First-principles data

AlN(101̄0) slab with a single H adsorbed on every top-layer N and a single NH₂ on every top-layer Al, band of the rock of CH3 bonded to N (mixed with the antisymmetric N-C stretch of CH3 bonded to N; the 3rd highest in wavenumber of 3 such; 6 modes per cell) at the reacting site after the step N-H* + Hf(NMe2)4 → N-Hf(NMe2)3* + HNMe2, slab model with a cell area of 0.9 nm²; rev-vdW-DF2 (remark: the product may have lower forms); intensity-weighted band center in the harmonic approximation: 1053 cm⁻¹
hafnon (hafnium silicate), B-La pair (B(Si)–La(Hf)), charge 0, atom: B with 4 O at 1.38 to 1.58 Å, part of the defect; PBEsol ΔSCF on r2SCAN geometries (remark: such values missed their lab check, which had only other elements); B 1s binding energy minus that of boron substituting for silicon in charge state -1: 0.96 eV
In-on-Si substitutional defect near the amorphous SiO₂/amorphous InGaZnO₄ heterointerface, distance to interface 2 = 0.9 Å, in a-SiO₂, O coordination number 4; HISS (remark: one site in one model; shallow levels aren't counted; includes a wider rearrangement of the stack); preferred charge state for a Fermi level at the valence band top of amorphous InGaZnO₄: 1 e; most stable charge state when EF lies at the CBM of a-InGaZnO₄: -1 e
reaction CO* → C* + O* on Si-terminated TaSi2(10-12) precovered with 5.9 O per nm², periodic surface cell of 1.53 square nanometres; RPBE//rev-vdW-DF2 (remark: the barrier may be too high, as the path starts above the reactants' lowest state; the surface itself rearranges; any barrier to entering the layer is left out); transition-state energy referenced to the vapour-phase reactant: 0.48 eV
fluorinated bixbyite In₂O₃(111) with 3.4 F/nm², ligand transfer F* + SnCl4 → Cl* + SnFCl3, which hands Cl to a top In atom (originally bonded to 3 O and 3 F), in-plane supercell area: 1.78 nm2; ωB97M-V//r2SCAN+rVV10 (remark: r2SCAN+rVV10 missed its lab check on barriers; a higher saddle may lie on the way; the barrier may be largely the molecule's release from another site; the reagent may bind far more strongly at the surface's O); activation energy from the adsorbed state: 1.35 eV; effective activation energy Ea,eff (largest uphill climb from any state to a later one, desorption included): 1.89 eV
zirconium disilicide (ZrSi₂) in #63, Os interstitial migration, lattice parameters ordered b > a > c; r2SCAN (remark: not checked against measurements); activation energy for migration in the [100] direction: 3.91 eV; upper limit of the migration energy within the (010) plane: 3.96 eV; upper-bound activation energy for migration in three dimensions: 6.27 eV; solution energy at the highest saddle point, relative to bulk Os: 3.46 eV
amorphous GaZnO_x (Ga/Zn = 2/1), O atom (bonded to 2 Ga and 1 Zn; 3.35 Å from the defect) at interstitial H (charge +1; as a hydroxyl; nearest metals Zn at 2.4 Å, Ga at 2.4 Å, Ga at 2.6 Å, Zn at 2.6 Å and Ga at 2.8 Å); LAK on r2SCAN geometries (remark: such values missed their lab check; a learned potential made the glass; includes a lasting rearrangement of the glass); oxygen-17 quadrupolar coupling C_Q: 4.99 MHz
hydrolytic cleavage of the aluminum–oxygen bond of the Al₂O₃ model compound AlF₂(H₂O)-OAl(OH)₂(H₂O) by H2O in an aqueous medium, +3 explicit H2O, pure H2O, hydrolysis; ωB97M-V/SMD//B3LYP-D4 (remark: this method missed its lab check; includes the metal's uptake of water; the metal may hold too few waters; forms with a further bridge, which can be much lower, were left out); Gibbs free energy change from the separated reactants to the product complex at 25 °C: -28.0 kJ/mol
CdTe (F-43m) with Na on 3.12% of the Cd sites (4.5×10²⁰ cm⁻³), periodic array of neutral dopants, at the undoped r2SCAN+rVV10 lattice, no spin-orbit coupling; r2SCAN (remark: not checked against measurements); E_VBM − EF (pristine host, rigid bands, equal hole concentration): 0.126 eV; DOS at the Fermi level in the rigid-band approximation (undoped host, same hole density): 5.4e+21 per eV per cm³
unfunctionalized NiAl(110), ordered monolayer of the sulfonic acid C4H10O3S (R-SO3H → RSO3* + ½ H2, R = butyl), 2-molecule cell, 3.46 molecules/nm²; optB88-vdW on rev-vdW-DF2 geometries (remark: not checked against measurements; noisy by about 0.05 eV); WF of the uncoated surface: 4.89 eV
BN in F-43m, C on B's site next to a vacancy of N, charge +1, spin 1/2, about C3v symmetry, nucleus: B with 4 N at 1.56 to 1.57 Å, 5.25 Å from the atom with the most spin, mean of 3 alike; HSE06; nuclear quadrupole coupling constant of ¹¹B: 0.24 MHz; quadrupole asymmetry parameter: 0.29; Voronoi spin population of the atom: 0.004 electrons; spin-up minus spin-down s occupation in the atom's PAW sphere: 0.001 electrons; net p-electron spin within the atom's projector augmented-wave sphere: 0.002 electrons
interstitial O near the interface of amorphous ZrO2 on amorphous Al2O3, 1.5 Å into the amorphous Al2O3 from interface 1, bonded to 1 Al + 3 Zr at charge +2, bonded to 3 Al + 1 Zr at charge -2; HSE06 (remark: one site in one model; a metastable level; the defect moves or rebonds away from this site; its depth differs with its charge; this method missed its lab check; includes rebonding); mass-weighted atomic displacement on charge capture or emission, ΔQ (+2/+1): 17.2 amu^½ Å
decomposition of adsorbed Al(CH₃)F₂ to adsorbed AlF₂ and adsorbed CH₃ on the Pt(111) surface; harmonic transition-state theory on RPBE//rev-vdW-DF2 (remark: a bond is so stretched that an adsorbate may be little more than its pieces); log10 of the forward rate constant in s⁻¹ at 200 °C: 12.3; log10 of the forward rate constant in s⁻¹ at 300 °C: 12.4; log10 of the forward rate constant in s⁻¹ at 400 °C: 12.4
unfunctionalized GaN(101̄0), ordered monolayer of the phosphonic acid C11H25O3P (R-PO(OH)2 → RPO3H* + H*, R = undecyl, H* on a surface anion), 1-molecule cell, 3.04 molecules/nm²; rev-vdW-DF2 (remark: protons moved, so the layer isn't quite the equation's product); number of tail bonds in the gauche conformation: 0 per cell; average number of bonds to the surface: 2 per molecule; mean d(O_mol–Ga_surf): 1.85 angstrom
monoclinic zirconia in #14, Nb-vacancy pair (Nb(Zr)–V(O)), charge 0, spin 1/2, on the O site with 4 Zr at a mean 2.21 Å, about C1 symmetry, nucleus: Zr with 6 O at 2.04 to 2.25 Å, 3.46 Å from the atom with the most spin; PBEsol on HSE06 geometries (remark: hardly checked against measurements for such a metal; the isotropic part is numerically unsure by about 3 MHz; the isotropic part lacks core polarization); ⁹¹Zr Fermi contact term A_iso: 3.97 MHz
gaseous Mg(EtCp)F, name: (ethylcyclopentadienyl)fluoromagnesium; binary-encounter-Bethe (BEB) theory on Hartree-Fock orbitals with an ωB97M-V threshold (remark: not checked against measurements); ⟨σ_ion v⟩ for Maxwellian electrons at kT_e = 2 eV: 5.7e-16 m³/s; ⟨σ_ion v⟩ for Maxwellian electrons at kT_e = 3 eV: 3.9e-15 m³/s; ⟨σ_ion v⟩ for Maxwellian electrons at kT_e = 5 eV: 2.3e-14 m³/s; ⟨σ_ion v⟩ for Maxwellian electrons at kT_e = 10 eV: 1.2e-13 m³/s
the reaction HCl* → Cl* + H* on Rh(211) precovered with 5.6 Cl per nm², 1.07 nm² cell; harmonic transition-state theory on RPBE//rev-vdW-DF2 (remark: the reactant is unbound in this method, so this means little); log10 of the forward rate constant in s⁻¹ at 200 °C: 11.8; log10 of the forward rate constant in s⁻¹ at 300 °C: 12.0; log10 of the forward rate constant in s⁻¹ at 400 °C: 12.1
Mo(C₆H₆)₂* on Mo(321); RPBE//rev-vdW-DF2 (remark: the same calculation in rev-vdW-DF2 missed its lab check on binding energies; an adsorbate's ring lies on the surface, and has nearly left its metal); harmonic free energy of adsorption at 10 Pa and 200 °C: -1.48 eV; harmonic free energy of adsorption at 10 Pa and 300 °C: -1.21 eV; harmonic free energy of adsorption at 10 Pa and 400 °C: -0.95 eV
HfO₂:K (6.25 cat%) in the monoclinic P21/c phase with compensating V_O on 4.69% of sites, unstressed, disorder represented by a single Hf₃₀K₂O₆₁ quasirandom cell; r2SCAN; mean strain-clamped static permittivity, electronic plus ionic: 17.2; lowest principal clamped static permittivity ε^S: 14.9; median principal value of the static relative permittivity tensor, constant strain: 18.4; largest principal low-frequency dielectric constant, clamped (fixed strain): 18.5
an O vacancy near the interface of Al2O3 on As-terminated In0.5Ga0.5As(001), 1.8 Å into the amorphous Al2O3 from interface 1, the upper As-terminated (001) face of In0.5Ga0.5As against Al2O3, at a site bonded to 4 Al; HSE06 (remark: one site in one model); net spin magnetic moment in charge state -1: 1 μB; minimum Al–Al distance across the vacancy (q = -1): 2.61 angstrom; largest local magnetic moment by Hirshfeld analysis, on Al, charge state -1: 0.18 μB
nitrogen outdiffusion at silicon-terminated tetragonal WSi₂(112), surface coverage of 4.8 N atoms per nm², 4 per supercell, most weakly adsorbed atom going from its most favorable site no deeper than 2.15 Å to its most favorable surface site, the rest left on the surface; RPBE + harmonic transition-state theory on rescaled rev-vdW-DF2 geometries and vibrations (remark: not checked against measurements; the saddle leads to a state with a displaced host atom); log10 k (k in s⁻¹) at 200 °C: 11.8; log10 k (k in s⁻¹) at 300 °C: 11.9; log10 k (k in s⁻¹) at 400 °C: 12.1
H-terminated Ge(111) (one H per top Ge atom) with 7.2 H per nm² replaced by F, in-plane supercell area: 1.25 nm2; rev-vdW-DF2//r2SCAN+rVV10 (remark: r2SCAN+rVV10 missed its lab check on level shifts); change in vacuum level on surface modification, aligned to the potential in the slab interior: 2.72 eV
SiO₂ on strained Si₀.₇₅Ge₀.₂₅(001), lattice-matched in-plane to Si, Si dangling bond (backed by two Si and one Ge, a model of the Pb1 centre) near the interface, 1.0 Å into the Si0.75Ge0.25 from interface 1, total charge 0, reaction: Si-H → bare Si + H on a nearby anion; r2SCAN (remark: one path at one site in one model; the same calculation in HSE06 missed its lab check); forward barrier height: 2.80 eV; back-reaction barrier, Eb,rev: 0.30 eV; energy change of the reaction (products minus reactants): 2.50 eV
H-covered Si₀.₅Ge₀.₅(100) surface (2×1, 1 H on each dimer atom), etch step (*GeH)(*Si)2SiH + Cl2(g) → (*GeH)(*Si)SiHCl + *SiCl (Cl2 breaking the Si-Si back bond), Si site, nearest neighbors before the step: H 1.49 Å, Si 2.35 Å, Si 2.36 Å, Ge 2.46 Å, bond broken: 2.36 Å, cell area: 1.22 nm²; r2SCAN+rVV10 (remark: one random arrangement of the alloy); length of the shorter of the two Si-Cl bonds formed, in the product: 2.07 angstrom; product Si-Cl bond length, longer of two newly formed bonds: 2.11 angstrom
1T-hafnium disulfide, Pt at an interstitial site (Ptᵢ); r2SCAN+rVV10; platinum Bader net charge at a total defect charge of +4: 0.61 e; platinum Bader net charge at a total defect charge of +3: 0.53 e; platinum Bader net charge at a total defect charge of 0: -0.13 e
isolated Nb adatom at a close-packed step edge of V(110); RPBE (remark: the same calculation in r2SCAN+rVV10 missed its lab check on barriers; the program warned about an electronic state); migration barrier along the step bottom, by hopping: 0.212 eV
cubic zinc-blende ZnO with 16.7% of the cations substituted by Mn, unstressed, disorder represented by a single Zn₄₀Mn₈O₄₈ quasirandom cell; r2SCAN+rVV10 (remark: an electronic state is unsure); average volume per cation: 23.83 Å^3; total spin magnetic moment per cell, from a ferromagnetic starting configuration: 40 μB
(0001)-oriented β-Si₃N₄ with 6.0 NH₂ and 6.0 NH surface species per nm², band of the antisymmetric N-H stretch of weakly hydrogen-bonded NH2 bonded to Si (5 modes per cell) at the reacting site before the step N-MoF5* + NH3 → N-MoF4(NH2)* + HF (earlier: MoF6 binds at N-H and loses F as HF; one surface proton had also moved), slab model with a cell area of 1.5 nm²; rev-vdW-DF2 (remark: not checked against measurements); IIR per cell (E ⊥ surface): 13 km/mol
amorphous InGaO_x (In/Ga = 3/1), O atom (bonded to 2 In and 1 Ga; 3.56 Å from the defect) at interstitial H (charge -1; as H on metal; nearest metals Ga at 1.6 Å, In at 2.4 Å, In at 3.1 Å, In at 3.3 Å and Ga at 3.6 Å); r2SCAN (remark: not checked against measurements; a learned potential made the glass; usually not the lowest form at this charge; includes a lasting rearrangement of the glass; without the cell's charged background, about 0.2 eV higher per unit of positive charge; with the core hole its sign may differ); initial-state O 1s core-level shift (CLS) from the mean O binding energy in the defect-free film: -0.06 eV; initial-state ΔBE(O 1s) vs. the same atom without the defect: 0.13 eV
clean (100)-oriented TiN surface, Hf atom (bonded to 4 N, and to N of the surface) of intact adsorbed Hf(NEtMe)4, coverage = 0.56/nm2; r2SCAN on r2SCAN+rVV10 geometries; Bader charge on Hf in the ground state: 2.31 e; Bader atomic charge q(Hf) in the core-hole final state, hole charge counted: 2.08 e; screening electrons gained by the adsorbate with the core hole (Bader count, which overstates charge transfer): 1.01
gas-phase oxidative addition Rh(MeCp) + CH4 → RhH(MeCp)(CH3); ωB97X-D3(BJ); triplet-path TS entropy, step 2 of 2, at 298 K and 1 bar with respect to infinitely separated reactants: -122.9 J/(mol K); change in zero-point energy from the separated reactants to the transition state of step 2 in the 2-step triplet path: -7.1 kJ/mol
Ga(OH)₂(H₂O)–OIn(OH)₂(H₂O) in aqueous solution, pre-attack state, target bond denoted by the dash; ωB97M-V/SMD//B3LYP-D4; WBI of the Ga–O bond to the leaving group: 0.48; IAO atomic charge at the Ga centre: 1.39 e; intrinsic atomic orbital (IAO) charge of the departing oxygen: -0.87 e; highest occupied MO energy: -10.788 eV; LUMO energy (may be a diffuse state): -0.016 eV